Computed values

Q: What does r2SCAN give for F6 Hg1 Pa1 (Fm$\bar{3}$m)?
A: The net magnetic moment is 0.1 μB per atom.

Task: estimate the r2SCAN+rVV10 result for Na2CaI2Br2 (C2/m).
Answer: field gradient Vzz (Br) -8.73 ×10²¹ V/m², field gradient's asymmetry (Br) 0.17, quadrupole coupling size (Br) 65.1 MHz and highest NQR line (Br) 32.7 MHz

Q: What does r2SCAN give for Sc3MnAl3Sn2 (P-62m)?
A: The electrons per atom (filled shells, Sn 5s) is 1.3, the band centre from the Fermi level (filled shells, Sn 5s) is -8.15 eV, the electrons per atom (filled shells, Sn 5p) is 3.2 and the band centre from the Fermi level (filled shells, Sn 5p) is -3.00 eV.

Task: estimate the r2SCAN result for Si3 Y1 (I4/mmm).
Answer: permittivity at 633 nm (ε1) -3.0 and permittivity at 633 nm (ε2) 33

Task: estimate the r2SCAN + SOC result for B1 Li1 S3 Sr1 (Pnma).
Answer: valence spin splitting 0.00 meV, valence spin splitting coefficient α 0.00 eV Å, conduction spin splitting 0.00 meV and conduction spin splitting coefficient α 0.00 eV Å

Q: What does r2SCAN give for Au5 Pd6 Zn1 (Cmmm)?
A: The volume is 16 Å³ per atom.

Q: What does r2SCAN give for Fe7 N2 Pt1 (Fm$\bar{3}$m)?
A: The mean Bader charge (Fe) is 0.60 e, the mean Bader charge (Pt) is -1.16 e and the mean Bader charge (N) is -1.53 e.

Q: What does r2SCAN give for Hg1 K2 O4 Ti1 (C2)?
A: The formation energy is -2.0 eV per atom.

Q: What does r2SCAN give for Co1 Ge2 Ir1 Li2 Ti2 (P$\bar{4}$m2)?
A: The computed least direct gap with spin-orbit coupling is 1.54 eV.

Task: estimate the r2SCAN result for B1 Rh4 Y1 (P6/mmm).
Answer: absorption of a small sphere in water (400 to 700 nm) 12 μm²/μm³ and absorption of a small sphere in water (700 to 1350 nm) 4.1 μm²/μm³

Q: What does r2SCAN+rVV10 shifted to the HSE06 gap give for KAgPuS3 (Cmcm)?
A: The refractive index at 589 nm (along a) is 3.66, the refractive index at 589 nm (along b) is 2.46 and the refractive index at 589 nm (along c) is 4.22.

Task: estimate the r2SCAN result for Hf3 Ru2 Zn1 (P4/mmm).
Answer: electrons per atom (filled shells, Hf 5d) 3.1, band centre from the Fermi level (filled shells, Hf 5d) -2.77 eV, electrons per atom (filled shells, Ru 4d) 7.3, band centre from the Fermi level (filled shells, Ru 4d) -2.98 eV, electrons per atom (filled shells, Zn 3d) 9.9 and band centre from the Fermi level (filled shells, Zn 3d) -7.55 eV

Task: estimate the r2SCAN result for Ag1 Au1 In3 Pt1 Y3 (P$\bar{6}$).
Answer: resistivity times mean free path along worst axis 42.2 ×10⁻¹⁶ Ω m²

Q: What does r2SCAN+U give for nickel molybdate (P2$_1$/c)?
A: The mean electron effective mass is 10.00 electron masses.

Task: estimate the r2SCAN result for Ba2 In2 Zn3 (C2/m).
Answer: field gradient Vzz (Ba) -4.31 ×10²¹ V/m², field gradient's asymmetry (Ba) 0.79, quadrupole coupling size (Ba) 24.6 MHz, highest NQR line (Ba) 13.5 MHz, field gradient Vzz (In) 6.63 ×10²¹ V/m² and field gradient's asymmetry (In) 0.53

Task: estimate the r2SCAN result for YPdPb (P-62m) (remark: metallic, and in good metals electrons carry most of the heat).
Answer: bulk over shear modulus 2.28, longitudinal sound speed 3.84 km/s, transverse sound speed 2.02 km/s, mean sound speed 2.26 km/s, Debye temperature 238 K and minimum lattice thermal conductivity 0.55 W/(m K)

Task: estimate the r2SCAN result for C4 Cr4 La1 (I4/m).
Answer: field gradient Vzz (La) 10.1 ×10²¹ V/m², field gradient's asymmetry (La) 0.37, quadrupole coupling size (La) 50.5 MHz, highest NQR line (La) 10.7 MHz, field gradient Vzz (Cr) -1.75 ×10²¹ V/m² and field gradient's asymmetry (Cr) 0.64

Task: estimate the r2SCAN result for chromium monosilicide (P4/nmm).
Answer: states at the Fermi level 0.29 per eV per atom

Task: estimate the r2SCAN result for Y2Ni4ZnP3 (P-4m2).
Answer: volume 14 Å³ per atom

Task: estimate the r2SCAN result for Mo1 Ni1 Rh1 (Imm2).
Answer: width of hyperbolic range 0.00 eV and mean interband ε2 from 800 to 2500 nm 49

Task: estimate the r2SCAN+rVV10 result for C$_{40}$H$_{24}$S$_2$ (P$\bar{1}$).
Answer: field gradient Vzz (S) 16.3 ×10²¹ V/m², field gradient's asymmetry (S) 0.48, quadrupole coupling size (S) 27.3 MHz and highest NQR line (S) 14.2 MHz

Q: What does r2SCAN+rVV10 give for RbLiGa2Cl8 (R-3)?
A: The hole mass (in the ab plane) is 9.1 m_e and the hole mass (along c) is 14 m_e.

Q: What does r2SCAN give for O6 Pd1 Sr1 Y2 (P2$_1$/c)?
A: The volume is 14 Å³ per atom.

Task: estimate the r2SCAN+rVV10 shifted to the HSE06 gap result for As2 Pb3 Te6 (R$\bar{3}$m).
Answer: refractive index at 589 nm (across c) 4.51 and refractive index at 589 nm (along c) 5.05